α-quartz SiO2(10-10) with 7.6 vicinal silanols per nm², etch step (*O)3Si(OH) + HF(g) + HF(g) → (*O)3SiF + HF(g) + H2O(g) (HF replacing OH, with a second HF as the proton's relay), 1.31 nm² cell; transition-state theory on HSE06-D3(BJ)//r2SCAN+rVV10 with a ωB97M-V cluster correction (remark: r2SCAN+rVV10 missed its lab check on barriers; the products lie above the transition state); common logarithm of the rate coefficient in s⁻¹ for crossing the barrier from the adsorbed state at 25 °C: -5.6; common logarithm of the rate coefficient in s⁻¹ for crossing the barrier from the adsorbed state at 250 °C: 1.9; common logarithm of the rate coefficient in s⁻¹ for crossing the barrier from the adsorbed state at 600 °C: 5.9
Cl-covered NiAl(110) (1.1 Cl/nm² on the terrace), etch step *AlCl2 + *Cl → AlCl3(g) (the Al is an adatom, and takes Cl from the terrace), 0.92 nm² cell; transition-state theory on rev-vdW-DF2//r2SCAN+rVV10 (remark: not checked against measurements; a higher saddle may lie on the way; the products lie above the transition state); log10(k/s⁻¹) for barrier crossing at 25 °C: 9.8; log10(k/s⁻¹) for barrier crossing at 250 °C: 11.0; log10(k/s⁻¹) for barrier crossing at 600 °C: 11.7
otherwise H-saturated Si(001)(2×1), reaction Cl* + H* → HCl(g) (recombinative desorption) with one atom from each of two neighbouring top atoms that aren't dimerised (SiH-Cl and SiH-H), 2.36 nm² cell; transition-state theory on rev-vdW-DF2//r2SCAN+rVV10 (remark: r2SCAN+rVV10 missed its lab check on barriers; a lower path may exist); log10(k/s⁻¹) at 400 °C: -1.3; log10(k/s⁻¹) at 600 °C: 1.9; log10(k/s⁻¹) at 800 °C: 4.0; log10(k/s⁻¹) at 1000 °C: 5.4
clean Si(001)-2×1 having a lone carbon atom in the subsurface position just under the site, reaction GeH4(g) → GeH3* + H* (dissociative adsorption) at the two atoms of one dimer (bare Si and bare Si), 2.36 nm² cell; transition-state theory on r2SCAN+rVV10 (remark: this method missed its lab check on barriers; a barrierless path may exist); log10 of the rate coefficient in s⁻¹ for crossing the barrier out of the adsorbed state at 800 °C: 10.8; log10 of the rate coefficient in s⁻¹ for crossing the barrier out of the adsorbed state at 1000 °C: 11.0
H-covered Si0.25Ge0.75(001)-2×1, reaction H* + H* → H2(g) (recombinative desorption) at the two atoms of one dimer (Si-H and Si-H), 2.51 nm² cell; transition-state theory on HSE06-D3(BJ)//r2SCAN+rVV10 (remark: r2SCAN+rVV10 missed its lab check on barriers; one random arrangement of the alloy); log10(k/s⁻¹) at 300 °C: -8.9; log10(k/s⁻¹) at 400 °C: -5.6; log10(k/s⁻¹) at 500 °C: -3.1
Ir(111) surface, no adsorbates or surface termination groups, reaction Pt(MeCp)Me3 → C9H15Pt* + H* (dissociative adsorption), 1.02 nm² cell; transition-state theory on r2SCAN+rVV10 (remark: this method missed its lab check on barriers); log10 of the rate coefficient in s⁻¹ for crossing the barrier out of the adsorbed state at 100 °C: 7.3; log10 of the rate coefficient in s⁻¹ for crossing the barrier out of the adsorbed state at 200 °C: 8.5; log10 of the rate coefficient in s⁻¹ for crossing the barrier out of the adsorbed state at 300 °C: 9.2; log10 of the rate coefficient in s⁻¹ for crossing the barrier out of the adsorbed state at 400 °C: 9.8
Mo(110) with 3.6 O per nm² on its terrace, etch step *MoO + *O → MoO2(g) (the Mo is an adatom, and takes O from the terrace), 1.12 nm² cell; transition-state theory on rev-vdW-DF2//r2SCAN+rVV10 (remark: not checked against measurements; the products lie above the transition state); log10(k/s⁻¹) for barrier crossing at 25 °C: 7.7; log10(k/s⁻¹) for barrier crossing at 250 °C: 10.0; log10(k/s⁻¹) for barrier crossing at 600 °C: 11.3
clean Ge-terminated Si(001)-(2×1) (three Ge layers), reaction AsH3(g) → AsH2* + H* (dissociative adsorption) at the two atoms of one dimer (bare Ge and bare Ge), 2.36 nm² cell; transition-state theory on HSE06-D3(BJ)//r2SCAN+rVV10 (remark: r2SCAN+rVV10 missed its lab check on barriers); log10 of the rate coefficient in s⁻¹ for crossing the barrier out of the adsorbed state at 800 °C: 8.5; log10 of the rate coefficient in s⁻¹ for crossing the barrier out of the adsorbed state at 1000 °C: 9.1
otherwise bare Ge(001)-(2×1), reaction SiH2* → Si* + H2(g) (elimination from an adsorbed fragment; the group's H leaves with one of its own H atoms) bridging neighbouring atoms of two dimers in one row (Ge and Ge), 2.56 nm² cell; transition-state theory on HSE06-D3(BJ)//r2SCAN+rVV10 (remark: not checked against measurements); log10(k/s⁻¹) at 300 °C: -2.8; log10(k/s⁻¹) at 400 °C: -0.4; log10(k/s⁻¹) at 500 °C: 1.4
Re(0001) with 1.0 Cl per nm² on its terrace, etch step *ReCl + *Cl → ReCl2(g) (the Re is an adatom, and takes Cl from the terrace), 1.05 nm² cell; transition-state theory on rev-vdW-DF2//r2SCAN+rVV10 (remark: not checked against measurements; a higher saddle may lie on the way; the products lie above the transition state); log10(k/s⁻¹) for barrier crossing at 25 °C: -0.9; log10(k/s⁻¹) for barrier crossing at 250 °C: 5.1; log10(k/s⁻¹) for barrier crossing at 600 °C: 8.3
otherwise clean GaN(10-10), reaction H* + H* → H2(g) (recombinative desorption) at two bonded surface atoms (Ga-H and N-H), 1.32 nm² cell; transition-state theory on HSE06-D3(BJ)//r2SCAN+rVV10 (remark: r2SCAN+rVV10 missed its lab check on barriers); log10(k/s⁻¹) at 700 °C: 0.9; log10(k/s⁻¹) at 900 °C: 3.1; log10(k/s⁻¹) at 1100 °C: 4.6
clean bixbyite In<sub>2</sub>O<sub>3</sub>(111), ligand transfer O* + BBr3 → O-BBr2* + Br*, which hands Br to a top In atom (originally bonded to 5 O), 1.78 nm² cell; transition-state theory on r2SCAN+rVV10 (remark: not checked against measurements; a higher saddle may lie on the way; the barrier may be largely the molecule's release from another site; the ligand ends on another atom; the saddle covers only a later part of the step); log10 of the unimolecular rate constant in s⁻¹ at 150 °C, adsorbed state to transition state: 0.9; log10 of the unimolecular rate constant in s⁻¹ at 250 °C, adsorbed state to transition state: 3.3; log10 of the unimolecular rate constant in s⁻¹ at 350 °C, adsorbed state to transition state: 4.9
β-Si<sub>3</sub>N<sub>4</sub>(0001) surface with 6.0 NH<sub>2</sub>/nm² and 6.0 NH/nm², reaction N-Ta(NMe2)4* + NH3 → N-Ta(NH2)(NMe2)3* + HNMe2 (co-reactant's ligand exchange; following N-H* + Ta(NMe2)5 → N-Ta(NMe2)4* + HNMe2; the grafted Ta is bonded to one NH of the surface), 1.50 nm² cell; transition-state theory on ωB97M-V//r2SCAN+rVV10 (remark: r2SCAN+rVV10 missed its lab check on barriers); log10 of the rate coefficient in s⁻¹ for crossing the barrier out of the adsorbed state at 300 °C: 3.9; log10 of the rate coefficient in s⁻¹ for crossing the barrier out of the adsorbed state at 400 °C: 4.9
NH<sub>2</sub>- and H-covered AlN(10-10), each outermost Al bearing one NH<sub>2</sub> and each outermost N one H, reaction N-AlMe(OiPr)* + H → N-Al(OiPr)* + CH4 (ligand's removal by a hydrogen atom; following N-H* + AlMe2(OiPr) → N-AlMe(OiPr)* + CH4; the grafted Al is bonded to one N and one NH2 of the surface), 0.93 nm² cell; transition-state theory on rev-vdW-DF2//r2SCAN+rVV10 (remark: not checked against measurements); log10 of the rate coefficient in s⁻¹ for crossing the barrier out of the adsorbed state at 300 °C: 5.5; log10 of the rate coefficient in s⁻¹ for crossing the barrier out of the adsorbed state at 400 °C: 6.6
clean (0001) facet of α-Al<sub>2</sub>O<sub>3</sub>, ligand transfer O* + NbCl5 → O-NbCl4* + Cl*, which hands Cl to a top Al atom (originally bonded to 3 O), 1.37 nm² cell; transition-state theory on ωB97M-V//r2SCAN+rVV10 (remark: not checked against measurements; a higher saddle may lie on the way); log10 of the unimolecular rate constant in s⁻¹ at 150 °C, adsorbed state to transition state: 11.6; log10 of the unimolecular rate constant in s⁻¹ at 250 °C, adsorbed state to transition state: 11.9; log10 of the unimolecular rate constant in s⁻¹ at 350 °C, adsorbed state to transition state: 12.0
H-covered Si(001)-2×1, with one P atom in the nearest like top site that isn't bonded to the site, reaction H* + H* → H2(g) (recombinative desorption) at the two atoms of one dimer (Si-H and Si-H), no H on P, 2.36 nm² cell; transition-state theory on r2SCAN+rVV10 (remark: this method missed its lab check on barriers); log10(k/s⁻¹) at 400 °C: -6.2; log10(k/s⁻¹) at 600 °C: -1.7; log10(k/s⁻¹) at 800 °C: 1.2; log10(k/s⁻¹) at 1000 °C: 3.1
pristine amorphous HfO<sub>2</sub> surface, etch step Br2(g) → Br (on 1 Hf) + Br (on 2 Hf and 1 O) (Br2 breaking its Br-Br bond), 1.19 nm² cell; transition-state theory on r2SCAN+rVV10 (remark: not checked against measurements; a lower path may exist; one patch of a glass that a learned potential made); log10 of the first-order rate constant for the step from the initial state, in s⁻¹, at 25 °C: 9.8; log10 of the first-order rate constant for the step from the initial state, in s⁻¹, at 250 °C: 11.0; log10 of the first-order rate constant for the step from the initial state, in s⁻¹, at 600 °C: 11.6
Ru(0001) surface, no adsorbates or surface termination groups, reaction OMe* → H2C=O* + H* (ligand's decomposition on a metal; following MeOH → OMe* + H), 1.01 nm² cell; transition-state theory on r2SCAN+rVV10; log10(k/s⁻¹) at 100 °C: 5.1; log10(k/s⁻¹) at 200 °C: 6.7; log10(k/s⁻¹) at 300 °C: 7.8; log10(k/s⁻¹) at 400 °C: 8.5
otherwise Cl-saturated Ge(001)(2×1), reaction H* + H* → H2(g) (recombinative desorption) at the two atoms of one dimer (Ge-H and Sn-H), 2.56 nm² cell; transition-state theory on rev-vdW-DF2//r2SCAN+rVV10 (remark: r2SCAN+rVV10 missed its lab check on barriers; the surface rearranged as it relaxed); log10(k/s⁻¹) at 300 °C: 1.5; log10(k/s⁻¹) at 400 °C: 3.3; log10(k/s⁻¹) at 500 °C: 4.7
hydroxylated hexagonal La<sub>2</sub>O<sub>3</sub>(0001) surface with 10.0 OH/nm², reaction O-H* + Hf(NMe2)4 → O-Hf(NMe2)3* + HNMe2 (first ligand exchange), 1.20 nm² cell; transition-state theory on HSE06-D3(BJ)//r2SCAN+rVV10 (remark: r2SCAN+rVV10 missed its lab check on barriers; the products lie above the transition state); log10 of the rate coefficient in s⁻¹ for crossing the barrier out of the adsorbed state at 100 °C: 8.8; log10 of the rate coefficient in s⁻¹ for crossing the barrier out of the adsorbed state at 200 °C: 9.6; log10 of the rate coefficient in s⁻¹ for crossing the barrier out of the adsorbed state at 300 °C: 10.0; log10 of the rate coefficient in s⁻¹ for crossing the barrier out of the adsorbed state at 400 °C: 10.4
H-covered Si(001)-2×1, with one As atom in the nearest like top site that isn't bonded to the site, reaction H* + H* → H2(g) (recombinative desorption) at neighbouring atoms of two dimers in one row (Si-H and Si-H), no H on As, 2.36 nm² cell; transition-state theory on r2SCAN+rVV10 (remark: this method missed its lab check on barriers); log10(k/s⁻¹) at 400 °C: -3.2; log10(k/s⁻¹) at 600 °C: 0.8; log10(k/s⁻¹) at 800 °C: 3.3; log10(k/s⁻¹) at 1000 °C: 5.0